Simulation summary

We ran DFT-PBE on Fe6Ge6V (P6/mmm) and found that its heat of formation is -0.13 eV per atom.